iridium in Fm-3m, He in an interstitial site at the intrinsic (111) stacking fault by RPBE on r²SCAN geometries (remark: not checked against measurements) → minimum segregation energy over the fault sites (E_seg < 0 when bound) -0.247 eV
gaseous HfMeF2, name: difluoro(methyl)hafnium by ωB97M-V//ωB97X-D3(BJ) → weight of Hf-centered 6s orbitals in the relaxed anion's excess-electron orbital 48 %, weight of Hf-centered 5d orbitals in the relaxed anion's excess-electron orbital 43 %, share of the attached electron's orbital in the relaxed anion not accounted for by the isolated atoms' occupied shells 7 %, root-mean-square orbital radius r_rms of the excess electron (relaxed anion) 2.2 Å
the gas-phase reaction SeCl(NiPr2) → SeCl + NiPr2 by a collision-limit estimate on CCSD(T)//PBE0-D3(BJ) (remark: not checked against measurements) → maximum possible log10 k∞ at 200 °C, k∞ in s⁻¹ -6.6, maximum possible log10 k∞ at 300 °C, k∞ in s⁻¹ -2.1, maximum possible log10 k∞ at 400 °C, k∞ in s⁻¹ 1.0
lutetium monosilicide in Cmcm, (001) top surface, current in that plane and perpendicular to [100], single crystal with fully diffuse surfaces by r²SCAN + a Boltzmann size-effect model (remark: not checked against measurements; its bulk resistivity comes from a calculation that missed its lab check) → resistivity of a 5 nm wide square wire at 295 K 115 μΩ·cm, resistivity of a 10 nm wide square wire at 295 K 70.9 μΩ·cm, resistivity of a 20 nm wide square wire at 295 K 49.4 μΩ·cm
individual Se atom on a suspended, defect-free hexagonal bilayer SiO₂ membrane by RPBE-D3(0) on r²SCAN+rVV10 geometries (remark: r2SCAN+rVV10 missed the one such barrier measured; partly strain, at r2SCAN+rVV10's lattice constant) → energy of the penetration transition state with respect to the isolated atom 1.30 eV
pair of neutral P and Os atoms in vacuum, lowest electronic state found, spin-unrestricted by scalar-relativistic r²SCAN → twice the total spin projection (2S_z) at 2 Å 1
PbZr₂C in P6₃/mmc, r2SCAN structure by r²SCAN+SOC → G/A (ballistic) across (0001) 0.210 ×10¹⁵ S/m², G/A (ballistic) across (10-10) 0.599 ×10¹⁵ S/m², G/A (ballistic) across (11-20) 0.600 ×10¹⁵ S/m², G/A (ballistic) across (10-11) 0.593 ×10¹⁵ S/m²
InGaZnO₄ in the amorphous phase, O atom (bonded to 1 In, 1 Ga and 1 Zn; 3.45 Å from the defect) at an O vacancy (charge 0; the missing O was bonded to 2 In and 2 Zn; nearest metals In at 1.4 Å, Zn at 1.8 Å, In at 2.4 Å, Zn at 2.8 Å and In at 3.8 Å) by LAK on r²SCAN geometries (remark: such values missed their lab check; a learned potential made the glass) → ¹⁷O NMR quadrupolar coupling parameter C_Q 5.35 MHz
amorphous In-Ga-Zn oxide (In:Ga:Zn = 3:1:2), Ga atom (bonded to 4 O; 3.10 Å from the defect) at interstitial H (charge -1; as H on metal; nearest metals In at 1.8 Å, In at 2.1 Å, Zn at 2.6 Å, Ga at 3.1 Å and In at 3.2 Å) by DFT-r2SCAN (remark: such values missed their lab check; a learned potential made the glass; usually not the lowest form at this charge) → ⁷¹Ga quadrupole coupling constant (C_Q) 11.8 MHz, quadrupolar asymmetry 0.56
monoclinic HfO2 in P21/c, W on Hf's site next to a vacancy of O, in its lowest form at each charge by DD-r²SCAN (remark: the supercell may bias an open shell's anisotropy; not checked against measurements) → linear strain dependence of the formation energy under in-plane biaxial tension on (001), defect charge -1, Fermi level pinned at the valence band edge 4 meV/%, linear coefficient of E_f(ε) for uniaxial stress in the [100] direction, ε > 0 in tension, charge state -1, εF at the VBM -72 meV/%
gaseous ZnCl2(C2H4), name: dichloro(ethylene)zinc by ωB97M-V without VV10//ωB97X-D3(BJ) (remark: not checked against measurements) → mean electronic polarisability at zero frequency 11.5 Å3
one Hf atom on free-standing monolayer 1H-MoS2 with one S vacancy in the upper face by RPBE on r²SCAN+rVV10 geometries (remark: not checked against measurements; from below, a trap on the path costs more to leave) → penetration barrier from above, relative to the landing site 4.78 eV, bottom-to-top penetration barrier (Eb) from the as-landed adsorbed state 1.46 eV
O-site N dopant in amorphous InGaZnO (In/Ga/Zn = 2/2/1), at an O site originally bonded to Ga at 1.83 Å, Ga at 1.87 Å, In at 2.19 Å by DFT-r2SCAN (remark: a learned potential made the glass; not checked against measurements, and a related check on crystals missed; one site in one model) → (+/-) level relative to the valence band maximum 0.91 eV
nonpolar layered hexagonal Al₀.₆₇Sc₀.₃₃N in which the layers are held flat, zinc substitutes for 6.25% of the cations and 2.08% of the nitrogen sites are left empty to compensate, stress-free, one quasi-random Al29Sc16Zn3N47 cell by r²SCAN+rVV10 → Q_Bader(Al), mean 2.51 e, Q_Bader(Sc), mean 1.87 e, Q_Bader(Zn), mean 1.02 e, Q_Bader(N), mean -2.25 e
Co(CO)4 adsorbed on Co/Si-terminated CoSi(100) precovered with 20.5 Co per nm², 1.17 nm² cell by optB88-vdW//rev-vdW-DF2 (remark: the same calculation in rev-vdW-DF2 missed its lab check on clean surfaces; an adsorbed state may be short-lived; it may split as it lands) → ΔE_ads (negative for stable adsorption) -4.30 eV
silicon, Osᵢ center, charge +1, spin 1/2, about D2d symmetry, nucleus: Si with 4 Si at 2.33 to 2.36 Å, 4.79 Å from the atom with the most spin, mean of 4 alike by PBEsol on HSE06 geometries (remark: sensitive to the k-mesh; the isotropic part lacks core polarization) → ²⁹Si Fermi contact term 3.28 MHz, anisotropic ²⁹Si hyperfine constant b (A∥ = a + 2b) 0.19 MHz
reaction Ti(Cp)* → Ti* + (Cp)* on Si-terminated C49-TiSi2(021) (axes a < c < b) by RPBE//rev-vdW-DF2 (remark: no saddle, and the path may rise further; the top lies below the separated reactants or products) → E_max(proposed path) − E(adsorbed reactant) 2.15 eV
gaseous Ir(CO)4 by PBE0-D3(BJ) → dipole moment 0.01 D, energy of the highest-lying occupied molecular orbital -5.67 eV, calculated HOMO-LUMO energy gap 2.00 eV, zero-point vibrational energy (ZPVE) 86.8 kJ/mol, standard-state entropy at 298 K 410 J/(mol K), harmonic frequency of the mode with the highest IR intensity 2102 cm^-1
Ru(C₂H₅)Cl₃* + H* -> RuCl₃* + C₂H₆* step on the Al-terminated RuAl(100) slab by harmonic transition-state theory on RPBE//rev-vdW-DF2 (remark: a lower minimum lies just before the saddle) → log10 of the forward rate constant in s⁻¹ at 200 °C, per site at unit coverages 9.0, log10 of the forward rate constant in s⁻¹ at 300 °C, per site at unit coverages 9.8, log10 of the forward rate constant in s⁻¹ at 400 °C, per site at unit coverages 10.4
molybdenum disilicide in I4/mmm, Sn_Si center by DFT-r2SCAN (remark: not checked against measurements; may not be converged with the cell's size) → heat of solution of tin (references: bulk Sn and bulk Si) 2.01 eV
gas-phase dissociative ionization e⁻ + GeH2MeCl → GeHMeCl⁺ + H + 2 e⁻ by r²SCAN-D4//ωB97X-D3(BJ) (remark: not checked against measurements) → minimum energy thermochemically required for the reaction at 0 K 10.89 eV
free-standing (110) slab of monoclinic (P21/c) ZrO₂ with 8 cation layers, 1×2 cell, bare by one-shot HSE06 on r²SCAN+rVV10 orbitals and geometries (remark: not checked against measurements; the k-mesh can miss a band edge) → Eea relative to the bulk conduction-band edge (mean of both sides) 1.50 eV
gas-phase dissociative ionization e⁻ + Cu(CNMe) → Cu + CNMe⁺ + 2 e⁻, CNMe: methyl isocyanide by CCSD(T)//ωB97X-D3(BJ) (remark: not checked against measurements) → minimum energy thermochemically required for the reaction at 0 K 12.10 eV
hydrogenated amorphous silicon carbide (SiC:H) with 42% H (modelled as Si40C44H60), reaction Si-H + H2 → Si-H + H2 of one molecule with one Si-H bond, at the bond with the lowest transition state found by PBE0-D3(BJ) on r²SCAN+rVV10 geometries (remark: barely checked against measurements; the glass is a bond-switching model; probably about 0.2 eV too low, to judge by coupled cluster on molecules) → energy barrier relative to the most stable pre-reaction complex at the bond 2.35 eV
Cu at the fcc Rh Σ5 (310)[001] symmetric tilt GB, one solute atom per 0.91 nm² by DFT-r2SCAN (remark: only its sign was checked against measurements) → change in ideal work of separation per segregant atom, Rice-Wang thermodynamic model, segregant at its most favourable site on either fracture surface (negative if embrittling) -0.58 eV, work of separation with solute minus that without, per area (solute at the most stable site of either fracture surface) -0.10 J/m²
amorphous In-Zn mixed oxide with a molar In-to-Zn ratio of 1:2, O atom (bonded to 4 In at 2.11 to 2.32 Å), defect-free, quenched sample 1 by HSE06 on r²SCAN geometries (remark: such values missed their lab check; a learned potential made the glass) → ¹⁷O NMR quadrupolar coupling parameter C_Q -2.14 MHz
methylated a-SiO₂ representing SiOCH, with surface densities of 2.8 nm⁻² for Si-CH₃ and 1.4 nm⁻² for OH, reaction O-H* + Si(OH)(OtBu)3 → O-Si(OH)(OtBu)2* + tBuOH (Si(OH)(OtBu)3 = tris(tert-butoxy)(hydroxy)silane), 1.45 nm² cell, gas at 10 Pa by transition-state theory on r²SCAN+rVV10 (remark: this method missed its lab check on sticking probabilities; one patch of a glass that a learned potential made; the slab may have a lower form) → Arrhenius activation energy of the reaction from the adsorbed state at 250 °C 1.14 eV, log10 of the prefactor of the reaction from the adsorbed state in s⁻¹ at 250 °C 11.8, log10 of the surface reaction rate constant relative to the adsorbed state, k in s⁻¹, T = 250 °C 0.8, log10 of the back-reaction rate constant in s⁻¹ at 250 °C 0.9, log10 of the reactive sticking coefficient at 250 °C -9.6
bare Mo(110) surface, reaction HfCp2Cl2 → C10H9Cl2Hf* + H* (by C-H scission; HfCp2Cl2 = dichlorobis(cyclopentadienyl)hafnium), 1.12 nm² cell, gas at 10 Pa by transition-state theory on rev-vdW-DF2//r²SCAN+rVV10 (remark: this method missed its lab check on sticking probabilities; from a constrained structure, not a true saddle; with estimated vibrations) → log10 of the back-reaction rate constant in s⁻¹ at 250 °C -5.3, log10 of the reactive sticking coefficient at 250 °C 0.0
tantalum phosphide in I4₁md, freestanding 0.43-nm-thick (112)-oriented thin film, 4 atomic layers, unlike faces with the top one Ta-terminated, 300 K, current along [1-10] by PBEsol + non-self-consistent spin-orbit coupling on rescaled r²SCAN geometries (remark: not checked against measurements; very sensitive to the Fermi level) → ballistic conductance per unit width for a Fermi level shift of -0.2 eV 2.86 G₀/nm, ballistic conductance per unit width for a Fermi level shift of -0.1 eV 1.40 G₀/nm, ballistic conductance per unit width for a Fermi level shift of +0.1 eV 1.07 G₀/nm, ballistic conductance per unit width for a Fermi level shift of +0.2 eV 1.89 G₀/nm
CuNi₂Ti in Pmmn, r2SCAN structure, axes a < c < b by PBEsol + Boltzmann transport with a constant relaxation time (remark: the same calculation in r2SCAN missed its lab check on Hall coefficients for a constant mean free path; so anisotropic that a polycrystal's value can lie far from the mean) → ordinary Hall coefficient R0 at 295 K in a weak field parallel to a (negative for electron-like carriers) 3.87 ×10⁻¹⁰ m³/C, ordinary low-field Hall coefficient RH for B ∥ b at 295 K (negative for electrons) -0.193 ×10⁻¹⁰ m³/C, normal Hall coefficient at 295 K in a weak magnetic field parallel to c (negative for n-type conduction) 0.701 ×10⁻¹⁰ m³/C, ordinary ⟨RH⟩ (295 K, B → 0, orientation average) 1.46 ×10⁻¹⁰ m³/C
gaseous ZnMe2(NMe3), name: dimethyl(trimethylamine)zinc by ωB97X-D3(BJ) → Hirshfeld charge on Zn 0.41 e, Hirshfeld fragment charge per coordinated methyl group -0.29 e, Hirshfeld charge on the trimethylamine ligand 0.17 e
bixbyite In2O3 in Ia-3, Ni on In's site, S6-symmetric In site, charge +1, no free-carrier scattering, 1e20 defects/cm³, 300 K, relaxation-time approximation by HSE06 (partly with r²SCAN force constants) + T-matrix and Boltzmann transport (remark: the same calculation in r2SCAN missed its lab check on dopants that give free carriers; the defect's scattering is probably a little low; the change in the bonds probably reaches beyond the atoms calculated) → phonon frequency at 50% thermal conductivity accumulation 1.5 THz, phonon mean-free-path threshold below which 50% of heat conduction occurs 120 nm